Computed values

[r2SCAN] EuPdSbO6 [P-31c, no. 163]: valence-band hole effective mass within the ab plane = 4.8 m₀, hole effective mass along [001] = 6.4 m₀
[r2SCAN] ZrMn3 [R-3m, no. 166]: g(E_F) = 0.66 per eV per atom
[r2SCAN] Mg4In3Sn [Pmma, no. 51]: average Bader volume of Mg = 8.2 Å3, average Bader volume of In = 37.0 Å3, average Bader volume of Sn = 40.0 Å3
[r2SCAN] K2PdU3O12 [R-3m, no. 166]: V_zz at the K nucleus = -0.199 ×10²¹ V/m², asymmetry parameter η of the K EFG tensor = 0.00, magnitude of the K quadrupole coupling constant = 0.290 MHz, highest ν_NQR(K) = 0.145 MHz, V_zz at the U nucleus = 16.5 ×10²¹ V/m², asymmetry parameter η of the U EFG tensor = 0.18
[r2SCAN+U] K2CoCr4O14·2H2O [P-1]: K 3p orbital occupancy per atom = 6.0, K 3p-band center vs. VBM (occupied states) = -11.29 eV, Co 3d orbital occupancy per atom = 7.1, Co 3d-band center vs. VBM (occupied states) = -2.31 eV, Cr 3d orbital occupancy per atom = 3.9, Cr 3d-band center vs. VBM (occupied states) = -4.27 eV
[r2SCAN] La2RuAl3 [P63/mmc]: magnitude of the Ru quadrupole coupling constant = 31.6 MHz, highest ν_NQR(Ru) = 9.47 MHz, V_zz at the Al nucleus = -2.22 ×10²¹ V/m², asymmetry parameter η of the Al EFG tensor = 0.14, magnitude of the Al quadrupole coupling constant = 7.86 MHz, highest ν_NQR(Al) = 2.35 MHz
[r2SCAN+rVV10] SnBiAsS [Pmm2, no. 25]: mean Bader charge on tin atoms = 0.89 e, mean Bader charge on bismuth atoms = 0.77 e, mean Bader charge on arsenic atoms = -0.68 e, mean Bader charge on sulfur atoms = -0.98 e
[r2SCAN] Sc6RuCu5 [Cmmm]: volume-normalized absorption cross section of a small nanosphere in water (400–700 nm) = 22 μm²/μm³, volume-normalized absorption cross section of a small nanosphere in water (700–1350 nm) = 10 μm²/μm³
[r2SCAN] SrZn2Ge2 [P4/nmm, no. 129]: Sr 4d partial density of states at the Fermi level per eV per Sr atom = 0.16, Zn 3d partial density of states at the Fermi level per eV per Zn atom = 0.012, Ge 4s partial density of states at the Fermi level per eV per Ge atom = 0.036, Ge 4p partial density of states at the Fermi level per eV per Ge atom = 0.35
[r2SCAN] Zr3AuN [Pm-3m, no. 221]: imaginary part of the dielectric constant due to interband transitions at 0.5 eV = 4.9, imaginary part of the dielectric constant due to interband transitions at 0.75 eV = 21, imaginary part of the dielectric constant due to interband transitions at 1 eV = 30, imaginary part of the dielectric constant due to interband transitions at 1.25 eV = 20, imaginary part of the dielectric constant due to interband transitions at 1.5 eV = 20, imaginary part of the dielectric constant due to interband transitions at 2 eV = 22
[r2SCAN] TiW4 [C2/m, no. 12]: modulus of rigidity = 109 GPa, elastic modulus (E) = 287 GPa, Poisson's ratio = 0.32, calculated density = 16.4 g/cc, bulk modulus under hydrostatic loading = 268 GPa, universal anisotropy index (5G_V/G_R + K_V/K_R − 6) = 0.13
[r2SCAN] CoRu2B2 [P4/mbm, no. 127]: calculated energy gap = 0.0 eV
[r2SCAN+rVV10] SrAu2Sb2 [P4/nmm, no. 129]: wavelength at the reflectance minimum = 410 nm, reflectance at the dip minimum = 46 %
[r2SCAN] CaLa2HfO6 [P21/c, no. 14]: elastic tensor component C46 = -3.6 GPa
[r2SCAN] Mg2Hf2Rh3 [R-3m, no. 166]: volume-normalized absorption cross section of a small nanosphere in water (400–700 nm) = 20 μm²/μm³, volume-normalized absorption cross section of a small nanosphere in water (700–1350 nm) = 6.9 μm²/μm³
[r2SCAN+rVV10 shifted to the HSE06 gap] RbMgRuBr6 [P312]: n(E ⊥ c) at 589 nm = 2.06, refractive index n in the crystallographic c direction at λ = 589 nm = 1.91